First-principles data

r2SCAN+rVV10 with HSE06 band edges + a polaron self-interaction correction gives Zr incorporated on the Al sublattice in tetragonal Al<sub>2</sub>SbAs (P-4m2, tetragonal) (an ordered alloy) (remark: spin-orbit coupling matters here, and is left out; less sure for a partly filled d or f shell; this method missed its lab check) a transition level above valence band (+1/0) of 0.98 eV and a transition level below conduction band (+1/0) of 0.35 eV.
RPBE//rev-vdW-DF2 gives Al(CH<sub>3</sub>CH(CH<sub>2</sub>)CH<sub>3</sub>)3Cl on D023-ZrAl<sub>3</sub>(110), Al-terminated (remark: the same calculation in rev-vdW-DF2 missed its lab check) a formation energy (against Al(s), CH4(g), HCl(g) and H2(g)) of 8.54 eV.
rev-vdW-DF2 gives the Al(CH<sub>3</sub>)<sub>3</sub>* → Al(CH<sub>3</sub>)<sub>2</sub>* + CH<sub>3</sub>* step on a mixed Al/Sc-terminated Al<sub>3</sub>Sc(111) slab carrying 8.6 co-adsorbed CH<sub>3</sub> per nm² beforehand (1.16 nm² cell) (remark: this method puts whole depositions too far uphill) a reaction energy (each species adsorbed separately) of 1.15 eV.
ωB97M-V/SMD//B3LYP-D4 gives the first intermediate in the aqueous cleavage of the Si-N bond of SiF2-NH in the ring SiF2NH(SiH2NH)3 (a cluster model of silicon nitride) by acid hydrolysis with H3O⁺ (3 further explicit waters, etchant at 1 mol/L, associative path; at this point: adduct) a Si-N Wiberg bond order (bond to the leaving group) of 0.53, an intrinsic atomic orbital charge on the central Si of 1.92 e, an intrinsic atomic orbital charge on the leaving N of -0.95 e and a Si-O Wiberg bond order (new bond) of 0.60.
HISS gives Ca on Hf's site next to a vacancy of O in monoclinic HfO2 (P21/c) (on the O site with 3 Hf neighbours at a mean 2.08 Å, net spin 0 μB at charge +2 and 1 μB at charge +1, in a metastable form at charge +2) (remark: may be a broken-symmetry spin state; one charge is never the lowest (negative U); such values missed their lab check) an effective phonon energy (charge +2, along the +2/+1 configuration coordinate) of 27 meV, a relaxation energy (charge +1, from the geometry of charge +2) of 1.48 eV, a Huang Rhys factor (charge +1, from the geometry of charge +2) of 45, an effective phonon energy (charge +1, along the +2/+1 configuration coordinate) of 29 meV and an emission width at 0 K (electron capture at charge +2) of 0.56 eV.
r2SCAN on HSE06 geometries predicts that Mn incorporated on the Zr sublattice in m-zirconium(IV) oxide (charge +1, spin 2, about C1 symmetry, nucleus: O with 1 Mn at 1.83 Å and 2 Zr at 2.13 to 2.20 Å, 1.83 Å from the atom with the most spin) (remark: in a test radical the isotropic part was over 25% off the all-electron value) has an isotropic ¹⁷O hyperfine coupling a of -6.05 MHz and an axial ¹⁷O hyperfine coupling b (A∥ = a + 2b) of -5.86 MHz.
TASK on r2SCAN geometries predicts that CdTe (F-43m) at a substitutional Br doping level of 2.3×10²⁰ cm⁻³ (Te-site dopant fraction x = 1.56%) (periodic array of neutral dopants, at the undoped r2SCAN+rVV10 lattice, no spin-orbit coupling) (remark: not checked against measurements) has a Fermi level above the conduction band edge (undoped host with as many electrons in rigid bands) of 0.662 eV and a density of states at the Fermi level (undoped host with as many electrons in rigid bands) of 7.6e+20 per eV per cm³.
G0W0@ωB97X-D3(BJ)//ωB97X-D3(BJ) gives gaseous Ge(OAc)2 (name: bis(acetato)germanium) a binding energy of occupied level 7 (counted from the highest, with levels of like energy grouped) of 14.9 eV, a binding energy of occupied level 8 (counted from the highest, with levels of like energy grouped) of 16.1 eV, a binding energy of occupied level 9 (counted from the highest, with levels of like energy grouped) of 16.4 eV, a binding energy of occupied level 10 (counted from the highest, with levels of like energy grouped) of 16.5 eV, a binding energy of occupied level 11 (counted from the highest, with levels of like energy grouped) of 16.9 eV and a binding energy of occupied level 12 (counted from the highest, with levels of like energy grouped) of 17.0 eV.
PW6B95-D3(BJ)//ωB97X-D3(BJ) (ωB97X-V for some structures) gives the gas-phase ligand-exchange reaction WH(O)F<sub>3</sub> + SiH<sub>4</sub> → WH<sub>2</sub>(O)F<sub>2</sub> + SiH<sub>3</sub>F (remark: not checked against measurements; part of the path wasn't followed, so the barrier may be higher) an activation enthalpy at 298 K (from separated reactants, singlet path) of 63.4 kJ/mol.
harmonic transition-state theory on rev-vdW-DF2 gives the splitting of adsorbed MoOCl<sub>3</sub> into adsorbed MoOCl<sub>2</sub> and one chlorine adatom on Si-terminated Mo<sub>3</sub>Si(110) with silicon predeposited at an areal density of 17.7 atoms/nm² (1.35 nm² cell) (remark: this method missed its lab check on clean surfaces' barriers; the surface itself rearranges; the layer rearranges into a higher form than its reference, and a lower one may exist; the search may have missed a lower arrangement of the layer; only an estimate, as no saddle converged) a log10 of the backward rate constant in s⁻¹ (300 °C, per site at unit coverages) of 7.2 and a log10 of the reaction probability per collision from the gas (300 °C) of 0.0.
HSE06 gives Zn on Y's site in cubic Y2O3 (Ia-3) (charge +1, spin 1, on the Y site with 6 O at a mean 2.28 Å, about C2 symmetry, nucleus: Y with 6 O at 2.24 to 2.33 Å, 2.26 Å from the atom with the most spin, mean of 2 alike) (remark: a lower, rearranged state exists) a net spin on the atom (in its Voronoi cell) of -0.012 electrons, a net s spin on the atom (in its PAW sphere) of -0.002 electrons, a net p spin on the atom (in its PAW sphere) of -0.007 electrons and a net d spin on the atom (in its PAW sphere) of -0.014 electrons.
r2SCAN+rVV10 gives 5-atom Pd cluster on the Rh(111) surface (unreacted with the surface) (remark: this method missed its lab check; the program warned about an electronic state; the slab's magnetism may be an artefact) an energy of the heaped or upright form less the flat-lying form of 1.07 eV.
r2SCAN+rVV10 predicts that the reaction H(g) + F* → HF(g) (abstraction by a radical) at a surface C atom on otherwise H-covered diamond(111) (a neighbouring C bears H, 0.88 nm² cell) has a H-F distance at the transition state (a bond that the reaction forms) of 1.31 Å, a C-F distance at the transition state (a bond that the reaction breaks) of 1.72 Å and a lower bound on the transition state's imaginary frequency of 1127 cm-1.
PBE0-D3(BJ)//ωB97X-D3(BJ) predicts that the gas-phase oxidative addition RhCl3 + Cl2 → RhCl5 (remark: the same calculation in ωB97M-V missed its lab check on activation energies; a ground state's spin is unsure; spin-contaminated) has an activation enthalpy at 298 K (from separated reactants, singlet path) of 25.8 kJ/mol.
HSE06 gives interstitial H near the interface of nitrided SiO2 on Si(110) (9.4 Å into the Si from interface 1, bonded to 2 Si at charge +1, bonded to 1 Si at charge -1) (remark: one site in one model; a metastable level; this method missed its lab check) a transition level above valence band of Si (+1/0) of 0.92 eV, a transition level below conduction band of Si (+1/0) of 0.21 eV, a transition level above valence band of amorphous SiO2 (+1/0) of 4.39 eV and a transition level below conduction band of amorphous SiO2 (+1/0) of 3.08 eV.
r2SCAN+rVV10//rev-vdW-DF2 predicts that the reaction Ru(cymene)(tmm)* → Ru(cyclo[C(CH(CH3)2)CHCHC(CH2)CHCH])(tmm)* + H* on Ru(0001) precovered with 3.8 NH per nm² (1.59 nm² cell, cymene: p-cymene, tmm: trimethylenemethane) (remark: the same calculation in rev-vdW-DF2 missed its lab check on clean surfaces' barriers) has an activation barrier from the adsorbed reactant of 0.27 eV and an energy of the transition state less that on the clean surface, both relative to the gas of 0.80 eV.